Computed values

We ran r²SCAN+rVV10 with HSE06 band edges on Na on In's site in zinc-blende InP [F-43m] (in the growth that favours it most, with chemical potentials relative to the elements of -0.8 eV for Na and -0.5 eV for In) (remark: not checked against measurements) and found that its E$_{f}$(q = -2, E$_{F}$ = E$_{VBM}$) is 3.91 eV. We ran r²SCAN+rVV10 with HSE06 band edges on an In-for-Ge substitution ($\mathrm{In_{Ge}}$) in cristobalite-like GeSe$_{2}$ [I$\bar{4}$2d, no. 122] (in the growth that favours it most, with chemical potentials relative to the elements of -1.68 eV for In and -0.9 eV for Ge) (remark: not checked against measurements) and found that its E$_{f}$(q = 0, E$_{F}$ = E$_{VBM}$) is 1.00 eV, its E$_{f}$(q = -1, E$_{F}$ = E$_{VBM}$) is 1.44 eV and its E$_{form}$ (E$_{F}$ at midgap) is 0.25 eV. We ran r²SCAN with HSE06 band edges on a B-for-Si substitution ($\mathrm{B_{Si}}$) in N$_{2}$OSi$_{2}$ [Cmc2$_{1}$, no. 36] (in the growth that favours it most, with chemical potentials relative to the elements of -1.72 eV for B and -1.69 eV for Si) (remark: not checked against measurements) and found that its E$_{f}$(q = -1, E$_{F}$ = E$_{VBM}$) is 4.88 eV and its E$_{form}$ (E$_{F}$ at midgap) is 1.58 eV. When a Ge-for-Si substitution ($\mathrm{Ge_{Si}}$) in FeSi-type RuSi (in the growth that favours it most, with chemical potentials relative to the elements of -0.55 eV for Ge and -1.32 eV for Si) is calculated with r²SCAN with HSE06 band edges (remark: an unsure finite-size correction; not checked against measurements), the E$_{f}$(q = 0, E$_{F}$ = E$_{VBM}$) is 0.12 eV and the E$_{form}$ (E$_{F}$ at midgap) is 0.12 eV. We ran r²SCAN with HSE06 band edges on Cl in an interstitial position ($\mathrm{Cl_{i}}$) in cuprite (Cu$_{2}$O) (in the growth that favours it most, with chemical potentials relative to the elements of -1.21 eV for Cl) (remark: a lower state may be missing; the defect may not keep this charge in a larger cell; not checked against measurements) and found that its E$_{f}$(q = +1, E$_{F}$ = E$_{VBM}$) is 2.63 eV. We ran r²SCAN with HSE06 band edges on Ni on Si's site in 4H-SiC [P63mc] (on the 2b site with 4 C neighbours at a mean 1.89 Å, in the growth that favours it most, with chemical potentials relative to the elements of -0.49 eV for Ni and -0.59 eV for Si) (remark: not checked against measurements) and found that its E$_{f}$(q = +2, E$_{F}$ = E$_{VBM}$) is 3.12 eV, its E$_{f}$(q = +1, E$_{F}$ = E$_{VBM}$) is 3.47 eV, its E$_{f}$(q = 0, E$_{F}$ = E$_{VBM}$) is 4.28 eV, its E$_{f}$(q = -1, E$_{F}$ = E$_{VBM}$) is 5.55 eV, its E$_{f}$(q = -2, E$_{F}$ = E$_{VBM}$) is 8.19 eV and its E$_{form}$ (E$_{F}$ at midgap) is 3.98 eV. We ran r²SCAN+rVV10 with HSE06 band edges on a Mo-for-Al substitution ($\mathrm{Mo_{Al}}$) in AlAs$_{4}$In$_{3}$ [P$\bar{4}$3m, no. 215] (an ordered alloy, in the growth that favours it most, with chemical potentials relative to the elements of -0.35 eV for Mo and -0.92 eV for Al) (remark: not converged with the cell's size; not checked against measurements) and found that its E$_{f}$(q = +2, E$_{F}$ = E$_{VBM}$) is 1.66 eV. When Ar in an interstitial position ($\mathrm{Ar_{i}}$) in alpha-quartz O$_{2}$Si (in the growth that favours it most, with chemical potentials relative to the elements of 0 eV for Ar) is calculated with r²SCAN with HSE06 band edges (remark: a lower state may be missing; not checked against measurements), the E$_{f}$(q = 0, E$_{F}$ = E$_{VBM}$) is 3.08 eV and the E$_{form}$ (E$_{F}$ at midgap) is 3.08 eV. We ran r²SCAN+rVV10 with HSE06 band edges on Ti on Mo's site in 3R-MoS2 [R3m] (in the growth that favours it most, with chemical potentials relative to the elements of -3.15 eV for Ti and -1.56 eV for Mo) (remark: not checked against measurements) and found that its E$_{f}$(q = -1, E$_{F}$ = E$_{VBM}$) is 1.31 eV, its E$_{f}$(q = -2, E$_{F}$ = E$_{VBM}$) is 2.07 eV and its E$_{form}$ (E$_{F}$ at midgap) is 0.59 eV. We ran r²SCAN with HSE06 band edges on F in an interstitial position ($\mathrm{F_{i}}$) in rutile O$_{2}$Ti (in the growth that favours it most, with chemical potentials relative to the elements of -2.72 eV for F) (remark: a lower state may be missing; the guest may have taken a host atom's site; not checked against measurements) and found that its E$_{f}$(q = +1, E$_{F}$ = E$_{VBM}$) is 1.12 eV and its E$_{form}$ (E$_{F}$ at midgap) is 2.81 eV. When Ni in an interstitial position ($\mathrm{Ni_{i}}$) in ferroelectric LiO$_{3}$Ta (in the growth that favours it most, with chemical potentials relative to the elements of 0 eV for Ni) is calculated with r²SCAN with HSE06 band edges (remark: a lower state may be missing; not checked against measurements), the E$_{f}$(q = +4, E$_{F}$ = E$_{VBM}$) is -8.83 eV, the E$_{f}$(q = +3, E$_{F}$ = E$_{VBM}$) is -7.07 eV, the E$_{f}$(q = +2, E$_{F}$ = E$_{VBM}$) is -5.25 eV, the E$_{f}$(q = +1, E$_{F}$ = E$_{VBM}$) is -0.90 eV, the E$_{f}$(q = 0, E$_{F}$ = E$_{VBM}$) is 3.26 eV and the E$_{form}$ (E$_{F}$ at midgap) is 0.18 eV. We ran r²SCAN with HSE06 band edges on a Si-for-N substitution ($\mathrm{Si_{N}}$) in Al$_{7}$InN$_{8}$ [Cm, no. 8] (an ordered alloy, on the 2a site with 4 Al neighbours at a mean 1.94 Å, with chemical potentials relative to the elements of -2.71 eV for Si and -0.2 eV for N) (remark: not converged with the cell's size; an unsure finite-size correction; not checked against measurements) and found that its E$_{f}$(q = +4, E$_{F}$ = E$_{VBM}$) is 4.49 eV.